Simulation summary

scission of surface-bound Al(CH2CHCH2)(C2H5) into surface-bound Al(C2H5) and CH2CHCH2 on the Al/Ir termination of IrAl(110) was studied in RPBE//rev-vdW-DF2, where its transition-state energy relative to the adsorbed reactant equals 0.27 eV. A Zn atom (neighbours O at 1.92, 2.01 and 2.03 Å; H at 1.61 Å; nearest metal Zn at 2.78 Å; 1.61 Å from the defect) at an O vacancy holding one H (charge 0; as H on metal; the missing O was bonded to 1 Ga and 3 Zn; nearest metals Ga at 2.0 Å, Zn at 2.0 Å, Zn at 2.3 Å, Zn at 2.6 Å and Ga at 3.5 Å) in amorphous gallium-zinc oxide (1:2 Ga:Zn) was studied in LAK on r2SCAN geometries (remark: a learned potential made the glass; this form is never the stable one in HSE06), where its s-channel spin population in the atom's projector augmented-wave sphere equals 0.007 electrons, its α minus β p-electron population in the atom's PAW sphere equals 0.007 electrons and its d-projected spin population within the atomic PAW sphere equals 0.003 electrons. The band of the Al-N stretch of NH2 bonded to Al (mixed with the motion of the slab's own bonds; the higher in wavenumber of 2 such; one mode per cell) on AlN(0001) slab with its topmost Al atoms present as 75% Al–NH2 and 25% Al–NH3 (cell area 1.0 nm²) was studied in GGA-PBEsol (remark: the slab has an unscreened polarization field), where its average length of the bonds undergoing the stretching vibration equals 1.868 Å. An In atom (bonded to 5 O at 2.03 to 2.38 Å) in non-crystalline In–Ga–Zn oxide with [In]:[Ga]:[Zn] = 3:1:1 (undefected host, quenched structure no. 1) was studied in r2SCAN meta-GGA (remark: such values missed their lab check, which had only other elements; a learned potential made the glass; the sign means little, as η is near 1), where its quadrupole coupling constant C_Q of ¹¹⁵In equals -109 MHz and its ηQ equals 0.99. Within transition-state theory on ωB97M(2)//PBE0-D3(BJ), the gas-phase reaction ZnMe(NiPr2) → ZnMe(NHiPr) + propene (remark: not checked against measurements) is found to have a decadic logarithm of k∞ in s⁻¹ at a temperature of 200 °C of -15.9, a decadic logarithm of k∞ in s⁻¹ at a temperature of 300 °C of -10.8 and a decadic logarithm of k∞ in s⁻¹ at a temperature of 400 °C of -7.2. Within CCSD(T)//PBE0-D3(BJ), the gas-phase reaction SiH2Cl2 → SiHCl2 + H is found to have a BDE at 298 K of 385.7 kJ mol⁻¹. Vanadium (V, which isn't a vacancy) on Si's site in diamond cubic Si (space group Fd-3m) (charge -1, spin 1, about Td symmetry, nucleus: Si with 3 Si at 2.34 Å and 1 V at 2.45 Å, 2.45 Å from the atom with the most spin, mean of 4 alike) was studied in PBEsol on HSE06 geometries, where its N↑ − N↓ in the atom's Voronoi cell equals -0.004 electrons. Within r2SCAN+rVV10, the band of the O-H stretch of weakly hydrogen-bonded OH bonded to Si (one mode per cell) at the reacting site after the step O-H* + Si(nPr)Cl3 → O-Si(nPr)Cl2* + HCl on amorphous SiO2 surface carrying 4.1 × 10¹⁴ OH/cm² (cell area 1.5 nm²) (remark: not checked against measurements; one small patch, and a learned potential made the glass; the product may have lower forms) is found to have an IR intensity per cell with the field normal to the surface of 13 km/mol.